First-principles data

HSE06 predicts that the (010) surface of monoclinic Pd₅Pt₂Fe₂ (C2/m) (3.8 Å film) (remark: doubtful: it includes the strain energy of another functional's geometry) has an E_surf of 1.7 J/m^2.
PET-OMAD-S (machine-learned potential) gives Zr substituting for Ta in TiTaSn4 (I4/mcm) (1 in 4) a substitution energy of -0.6 eV.
AM05 predicts that the (001) surface of monoclinic Ti₈C₂N (C2/m) (4.5 Å film) (remark: doubtful: it includes the strain energy of another functional's geometry) has an E_surf of 2.1 J/m^2.
optB88-vdW predicts that the (001) surface of CaPdCd (Pnma) (8.4 Å film) (remark: doubtful: it includes the strain energy of another functional's geometry) has an E_surf of 1.0 J/m^2.
PBEsol gives orthorhombic Sc₄Mg₃ (Fmmm) an average volume per atom of 23 Å3/atom.
r2SCAN predicts that substitutional La on the Ba site in hexagonal BiAgBa (P6₃/mmc) (1 in 8) has a length of lattice vector a of 4.992 angstrom, a lattice constant c of 9.088 angstrom, an average distance from the dopant site to its 12 nearest neighbors of 3.594 angstrom and a lattice volume change on a per-atom basis of -2.266 %.
r2SCAN gives substitutional Ga on the Si site in monoclinic V₂Si₂O₇ (C2/m) (1 in 6) a total spin moment ms of the cell of 11 Bohr magnetons and a largest local magnetic moment (spin contribution) of 1.549 Bohr magnetons.
r2SCAN predicts that substitutional Mn on the Mg site in rock-salt magnesium selenide (Fm-3m) (1 in 27) has a total spin moment ms of the cell of 5 Bohr magnetons and a largest local magnetic moment (spin contribution) of 4.553 Bohr magnetons.
r2SCAN predicts that RuRh2Pt6 (C2/m) has a DOS within ~0.4 eV of EF of 1.429 states/eV per atom.
PBEsol predicts that the (110) surface of B2 IrYb (11.6 Å film) has an E_surf of 1.5 J/m^2.
PBEsol gives a neutral native Ti interstitial in orthorhombic Ti₂Mg₂CaO₇ (Imm2) (24-atom cell) (remark: doubtful: the moment doesn't fit the electron count, so bands are partly filled on this k-mesh) a calculated widest DOS gap near the Fermi level EF of 2.203 eV and a calculated E_gap (HOMO-LUMO) of 0.000 eV.
HSE06 gives a neutral Ti vacancy (site 1 of 3) in rhombohedral Ti₃LiO₆ (R3) (40-atom cell) a total spin moment ms of the cell of 0.000 Bohr magnetons and a largest local magnetic moment (spin contribution) of 0.000 Bohr magnetons.
PBEsol gives TiNi8 (I4/mmm) a DOS within ~0.4 eV of EF of 1.303 states/eV per atom, a spin polarization near the Fermi level of -26.50 % and a largest local magnetic moment (spin contribution) of 0.290 Bohr magnetons.
r2SCAN gives Na substituting for Sr in SrGa2S4 (Cccm) (1 in 4) a length of lattice vector a of 6.048 angstrom, a unit-cell edge length b of 10.47 angstrom, a lattice constant c of 10.49 angstrom, an average distance from the dopant site to its 8 nearest neighbors of 3.138 angstrom and a lattice volume change on a per-atom basis of -0.636 %.
PBEsol predicts that a neutral Cu vacancy in CaCu4In8 (C2/m) (26-atom cell, from the pure elements) has a defect formation energy of -0.1 eV.
HSE06 gives monoclinic Al₅Cu₂Ru₂Ni (Cm) an average volume per atom of 14 Å3/atom.
OFR2 predicts that monoclinic ScYLa₂O₆ (P2₁/c) (remark: doubtful: it includes the strain energy of another functional's geometry) has a formation energy of -3.6 eV per atom.
PBEsol predicts that a film, in (001) orientation, of GaRuO₄ (about 8 Å thick ({101} on the underlying tetragonal axes), with S for the outermost O) has a vacuum work function of 5.5 eV.
r2SCAN predicts that a neutral Si vacancy (site 3 of 3) in tetragonal NiPt₃Ca₂Si₄ (P-4m2) (30-atom cell) has a DOS within ~0.4 eV of EF of 0.432 states/eV per atom.
HSE06 gives monoclinic Cu₂LaF₆ (C2/m) a DOS within ~0.2 eV of EF of 0.172 states/eV per atom, a spin polarization near the Fermi level of -100 % and a largest local magnetic moment (spin contribution) of 0.444 Bohr magnetons.
PBEsol predicts that HfTi2C2N (I4mm) has a lowest q = 0 optical phonon frequency ν_opt (minus sign if imaginary) of 182.0 cm^-1.
PBEsol predicts that cubic TiBa₆O₈ (Fm-3m) has an average volume per atom of 20 Å3/atom.
HSE06 gives substitutional vanadium on the W site (6-fold site) in trigonal Mo₄W₂C₅Si (P3m1) (25% V) a DOS within ~0.4 eV of EF of 0.284 states/eV per atom.
PBEsol gives the (100) surface of tetragonal Ni₆SiS₂ (I4mm) (6.9 Å film) a DOS within ~0.2 eV of EF of 0.757 states/eV per atom.
v2-sregTM gives the (110) surface of cubic GaCoRuZr (F-43m) (10.8 Å film) a DOS within ~0.2 eV of EF of 0.559 states/eV per atom.
r2SCAN predicts that the (101) surface of tetragonal Ag₂Au₄Ca (I4/mmm) (12.8 Å film) has a mean NN distance of 2.811 angstrom, a separation of the film's two opposite outermost atomic planes of 11.00 angstrom and a minimum distance between any two atoms of 2.714 angstrom.
r2SCAN gives the (010) surface of RbHg2InTe4 (I222) (8.8 Å film) an IP of 5.7 eV.
HSE06 predicts that trigonal Cd₂NaKSb₂ (P-3m1) has an average volume per atom of 31 Å3/atom.
MACE-MPA-0 (machine-learned potential) gives Ru substituting for Ir in Ir4InSe8 (I-4m2) (1 in 8) a substitution energy of 0.3 eV.
PBEsol predicts that a neutral native vanadium interstitial in monoclinic V₂BeO₆ (C2) (36-atom cell) has a calculated E_gap (HOMO-LUMO) of 0.000 eV.
PBEsol predicts that trigonal HgAs₂ (P-3m1) has a c44 of 19.80 GPa, a Voigt-Reuss-Hill Poisson ratio ν_VRH of 0.312, a longitudinal sound speed in the polycrystalline material of 2.720 km s⁻¹, a transverse sound velocity vt of the polycrystalline aggregate of 1.423 km s⁻¹ and a Debye temperature ΘD from the average sound velocity of 168.2 K.
SG4 gives neutral Ga on the Sb site in tetragonal GaCa₄Sb (P4/mmm) (24-atom cell) a DOS within ~0.4 eV of EF of 0.659 states/eV per atom.